First-principles data

Calculations on the gas-phase reaction ZnH(NH2) → ZnH + NH2 with r2SCAN-D4//PBE0-D3(BJ) (remark: not checked against measurements) yield a bond dissociation enthalpy at 298 K of 340.3 kJ mol⁻¹.
Calculations on the gas-phase reaction WF5(OMe) → WF5 + OMe with PBE0-D3(BJ) (remark: not checked against measurements) yield a bond dissociation enthalpy at 298 K of 364.4 kJ mol⁻¹ and a reaction entropy ΔS<sub>r</sub> (298 K, 1 bar) of 184 J/(mol K).
With r2SCAN-D4//PBE0-D3(BJ), we obtain for the gas-phase reaction Si(NEt2)(OMe)3 → Si(NEt2)(OMe)2 + OMe (remark: not checked against measurements) a bond dissociation enthalpy at 298 K of 473.5 kJ mol⁻¹.
Calculations on the gas-phase reaction Ga(NEtMe)3 → Ga(NEtMe)2 + NEtMe with ωB97M-V//PBE0-D3(BJ) (remark: not checked against measurements) yield a bond dissociation enthalpy at 298 K of 306.6 kJ mol⁻¹, a Gibbs free energy of reaction at 298 K and 1 bar of 244 kJ mol⁻¹, a Gibbs free energy of reaction at 500 K and 1 bar of 201 kJ mol⁻¹ and a Gibbs free energy of reaction at 700 K and 1 bar of 158 kJ mol⁻¹.
With r2SCAN-D4//PBE0-D3(BJ), we obtain for the gas-phase reaction Ir(thd)(C2H4)2 → Ir(C2H4)2 + thd (thd: 2,2,6,6-tetramethyl-3,5-heptanedionato) (remark: not checked against measurements) a bond dissociation enthalpy at 298 K of 377.1 kJ mol⁻¹.
With r2SCAN-D4//PBE0-D3(BJ), we obtain for the gas-phase reaction InMe2(CH2tBu) → InMe2 + CH2tBu (remark: not checked against measurements) a bond dissociation enthalpy at 298 K of 226.4 kJ mol⁻¹.
Calculations on the gas-phase reaction Hf(NMe2)(OH)3 → Hf(NMe2)(OH)2 + OH with PBE0-D3(BJ) (remark: not checked against measurements) yield a bond dissociation enthalpy at 298 K of 519.8 kJ mol⁻¹ and a reaction entropy ΔS<sub>r</sub> (298 K, 1 bar) of 131 J/(mol K).
With r2SCAN-D4//PBE0-D3(BJ), we obtain for the gas-phase reaction Co(SiH3)(CO)4 → Co(SiH3)(CO)3 + CO (remark: this method missed its lab check) a bond dissociation enthalpy at 298 K of 168.5 kJ mol⁻¹.
With ωB97M-V//PBE0-D3(BJ), we obtain for the gas-phase reaction W(CO)5(N2) → W(CO)4(N2) + CO (remark: this method missed its lab check) a bond dissociation enthalpy at 298 K of 179.1 kJ mol⁻¹, a Gibbs free energy of reaction at 298 K and 1 bar of 130 kJ mol⁻¹, a Gibbs free energy of reaction at 500 K and 1 bar of 95 kJ mol⁻¹ and a Gibbs free energy of reaction at 700 K and 1 bar of 61 kJ mol⁻¹.
Calculations on the gas-phase reaction SiH2Cl2 → SiHCl2 + H with r2SCAN-D4//PBE0-D3(BJ) yield a bond dissociation enthalpy at 298 K of 362.7 kJ mol⁻¹.
Calculations on the gas-phase reaction Mn(SiH3)(CO)5 → Mn(CO)5 + SiH3 with PBE0-D3(BJ) (remark: not checked against measurements) yield a bond dissociation enthalpy at 298 K of 247.6 kJ mol⁻¹ and a reaction entropy ΔS<sub>r</sub> (298 K, 1 bar) of 154 J/(mol K).
With CCSD(T)//PBE0-D3(BJ), we obtain for the gas-phase reaction B(CH2tBu)Cl2 → BCl2 + CH2tBu (remark: not checked against measurements) a bond dissociation enthalpy at 298 K of 426.8 kJ mol⁻¹.
With PBE0-D3(BJ), we obtain for the gas-phase reaction MoO2(NH2)2 → MoO2(NH2) + NH2 (remark: not checked against measurements) a bond dissociation enthalpy at 298 K of 366.8 kJ mol⁻¹ and a reaction entropy ΔS<sub>r</sub> (298 K, 1 bar) of 169 J/(mol K).
With ωB97M(2)//PBE0-D3(BJ), we obtain for the gas-phase reaction Ni(C2H4)(CO)3 → Ni(C2H4)(CO)2 + CO (remark: this method missed its lab check) a bond dissociation enthalpy at 298 K of 111.2 kJ mol⁻¹.
Calculations on the gas-phase reaction Mg(acac)2(NH3) → Mg(acac)2 + NH3 (acac: acetylacetonato) with ωB97M-V//PBE0-D3(BJ) (remark: not checked against measurements) yield a bond dissociation enthalpy at 298 K of 50.8 kJ mol⁻¹, a Gibbs free energy of reaction at 298 K and 1 bar of 18 kJ mol⁻¹, a Gibbs free energy of reaction at 500 K and 1 bar of -6 kJ mol⁻¹ and a Gibbs free energy of reaction at 700 K and 1 bar of -30 kJ mol⁻¹.
Calculations on the gas-phase reaction AlMe2(tBu) → AlMe2 + tBu with r2SCAN-D4//PBE0-D3(BJ) (remark: not checked against measurements) yield a bond dissociation enthalpy at 298 K of 254.2 kJ mol⁻¹.
With ωB97M(2)//PBE0-D3(BJ), we obtain for the gas-phase reaction MgCp2(OH2) → MgCp2 + H2O (remark: not checked against measurements) a bond dissociation enthalpy at 298 K of 21.8 kJ mol⁻¹.
With r2SCAN-D4//PBE0-D3(BJ), we obtain for the gas-phase reaction PMe2(OEt) → PMe2 + OEt (remark: not checked against measurements) a bond dissociation enthalpy at 298 K of 321.2 kJ mol⁻¹.
Calculations on the gas-phase reaction TaH5 → TaH4 + H with CCSD(T)//PBE0-D3(BJ) (remark: not checked against measurements; the program warned about an electronic state) yield a bond dissociation enthalpy at 298 K of 263.8 kJ mol⁻¹.
Calculations on the gas-phase reaction Zr(iBu)(OMe)3 → Zr(OMe)3 + iBu with CCSD(T)//PBE0-D3(BJ) (remark: not checked against measurements) yield a bond dissociation enthalpy at 298 K of 283.9 kJ mol⁻¹.
With PBE0-D3(BJ), we obtain for the gas-phase reaction Ge(NHtBu)4 → Ge(NHtBu)3 + NHtBu (remark: not checked against measurements) a bond dissociation enthalpy at 298 K of 299.8 kJ mol⁻¹ and a reaction entropy ΔS<sub>r</sub> (298 K, 1 bar) of 209 J/(mol K).
Calculations on the gas-phase reaction RuBr2 → RuBr + Br with ωB97M(2)//PBE0-D3(BJ) (remark: not checked against measurements; spin-orbit coupling is treated only roughly) yield a bond dissociation enthalpy at 298 K of 337.9 kJ mol⁻¹.
Calculations on the gas-phase reaction MoO2Cl2(py) → MoO2Cl2 + pyridine (py: pyridine) with ωB97M(2)//PBE0-D3(BJ) (remark: this method missed its lab check) yield a bond dissociation enthalpy at 298 K of 79.8 kJ mol⁻¹.
With ωB97M(2)//PBE0-D3(BJ), we obtain for the gas-phase reaction YCl2(OEt) → YCl2 + OEt (remark: not checked against measurements) a bond dissociation enthalpy at 298 K of 487.6 kJ mol⁻¹.
Calculations on the gas-phase reaction Mo(CO)5(CNMe) → Mo(CO)5 + CNMe (CNMe: methyl isocyanide) with CCSD(T)//PBE0-D3(BJ) yield a bond dissociation enthalpy at 298 K of 180.9 kJ mol⁻¹.
With CCSD(T)//PBE0-D3(BJ), we obtain for the gas-phase reaction AuMe(NH3) → AuMe + NH3 a bond dissociation enthalpy at 298 K of 118.5 kJ mol⁻¹.
With ωB97M-V//PBE0-D3(BJ), we obtain for the gas-phase reaction GeCl3(OMe) → GeCl2(OMe) + Cl a bond dissociation enthalpy at 298 K of 377.8 kJ mol⁻¹, a Gibbs free energy of reaction at 298 K and 1 bar of 334 kJ mol⁻¹, a Gibbs free energy of reaction at 500 K and 1 bar of 303 kJ mol⁻¹ and a Gibbs free energy of reaction at 700 K and 1 bar of 273 kJ mol⁻¹.
With PBE0-D3(BJ), we obtain for the gas-phase reaction HfCl(OiPr)3 → HfCl(OiPr)2 + OiPr (remark: not checked against measurements) a bond dissociation enthalpy at 298 K of 486.8 kJ mol⁻¹ and a reaction entropy ΔS<sub>r</sub> (298 K, 1 bar) of 190 J/(mol K).
With CCSD(T)//PBE0-D3(BJ), we obtain for the gas-phase reaction Mo(NH2)5 → Mo(NH2)4 + NH2 (remark: not checked against measurements) a bond dissociation enthalpy at 298 K of 263.8 kJ mol⁻¹.
Calculations on the gas-phase reaction Ru(Me-amd)3 → Ru(Me-amd)2 + Me-amd (Me-amd: N,N'-dimethylacetamidinato) with ωB97M(2)//PBE0-D3(BJ) (remark: not checked against measurements) yield a bond dissociation enthalpy at 298 K of 295.1 kJ mol⁻¹.
With r2SCAN-D4//PBE0-D3(BJ), we obtain for the gas-phase reaction TaCl(OH)4 → Ta(OH)4 + Cl a bond dissociation enthalpy at 298 K of 444.0 kJ mol⁻¹.
Calculations on the gas-phase reaction AlBr3(NHMe2) → AlBr3 + HNMe2 with ωB97M-V//PBE0-D3(BJ) (remark: this method missed its lab check) yield a bond dissociation enthalpy at 298 K of 177.3 kJ mol⁻¹, a Gibbs free energy of reaction at 298 K and 1 bar of 127 kJ mol⁻¹, a Gibbs free energy of reaction at 500 K and 1 bar of 91 kJ mol⁻¹ and a Gibbs free energy of reaction at 700 K and 1 bar of 56 kJ mol⁻¹.